Calculated properties

When BaTiHO$_{2}$ (P6$_{3}$/mmc) is calculated with r2SCAN, the density ρ is 5.41 g/cc, the energy above the convex hull of competing phases is -4 meV per atom, the cohesive energy per atom is 5.42 eV atom⁻¹ and the Fermi-level density of states is 0.19 per eV per atom. We ran r2SCAN+U on Ag$_{3}$NiNbO$_{5}$ (P$\bar{1}$) and found that its cell volume per atom is 13.5 Å³/atom. When CoNiPd$_{2}$Cu (I4mm) is calculated with r2SCAN, the bulk modulus K is 185 GPa. When tin disulfide (SnS$_{2}$) (P6$_{3}$/mmc) is calculated with r2SCAN+rVV10, the E$_{exfol}$ is 19.5 meV Å⁻², the ionisation energy of a free-standing layer is 6.69 eV, the total magnetic moment per area of an isolated single layer is 0 μB per nm², the computed smallest direct bandgap minus fundamental bandgap of an isolated layer is 0.33 eV and the computed bulk-to-monolayer band-gap widening is 0.66 eV.